PET-OMat-S (machine-learned potential) gives niobium tungsten telluride (NbWTe4) (space group Cm) (remark: doubtful: it includes the strain energy of another functional's geometry) a formation energy per atom of -0.25 eV per atom.

r2SCAN meta-GGA gives Hf4TiSnSiGeO16 (space group Pmmm) (remark: doubtful: it includes the strain energy of another functional's geometry) a formation energy per atom of -3.10 eV per atom.

r2SCAN meta-GGA predicts that LaBi2 intermetallic (space group Cmce) (remark: doubtful: it includes the strain energy of another functional's geometry) has a formation energy per atom of -0.83 eV per atom.

DFT (PBEsol) predicts that lanthanum orthoantimonate (LaSbO4) (space group Cmc2_1) has a formation energy per atom of -2.39 eV per atom.

DFT (PBE) predicts that HfZrTi2Ge2Si6 (space group C2) (remark: doubtful: it includes the strain energy of another functional's geometry) has a formation energy per atom of -0.48 eV per atom.

DFT (PBEsol) gives ordered InP0.4As0.6 (space group Imm2) a formation energy per atom of -0.19 eV per atom.

DFT (PBEsol) predicts that ordered CsAuI2.5Br0.5 (space group Fmm2) (remark: doubtful) has a formation energy per atom of -1.03 eV per atom.

PET-OMat-S (machine-learned potential) gives rock-salt yttrium bismuthide (space group Fm-3m) a formation energy per atom of -0.88 eV per atom. As measured, YBi (Fm-3m) has a formation enthalpy of -44 kcal/mol (NaCl type).

PET-OMat-S+D3(BJ) (machine-learned potential) gives a sheet of As2Te3 (space group C2/m) (1 layer) a formation energy per atom of 0.11 eV per atom.

revPBE predicts that a sheet of 1T-HfS2 (space group P-3m1) (1 layer) (remark: doubtful: it includes the strain energy of another functional's geometry) has a formation energy per atom of -1.56 eV per atom.

DFT (PBEsol) gives GaB3P4 (space group P-43m) a formation energy per atom of -0.22 eV per atom.

DFT (PBE) predicts that bismuth scandium aluminum oxide (Bi2ScAlO6) (space group I4/m) (remark: doubtful: it includes the strain energy of another functional's geometry) has a formation energy per atom of -2.02 eV per atom.

DFT (PBE) gives ferroelectric orthorhombic hafnia a formation energy per atom of -3.52 eV per atom. Experiment gives HfO2 (monoclinic, P21/c) a formation enthalpy of -1144.7 kJ/mol (298 K).

optB88-vdW gives K3AuSi3Ge (space group Pmn2_1) (remark: doubtful: it includes the strain energy of another functional's geometry) a formation energy per atom of -0.20 eV per atom.

r2SCAN+D4 gives an atomically thin sheet of Sb2Se2Te (space group R-3m) (1-layer) a formation energy per atom of -0.15 eV per atom.

PET-MAD-S 1.6 (machine-learned potential) gives scandium gallium nitride (Sc2GaN3) (space group P-3m1) a formation energy per atom of -1.54 eV per atom.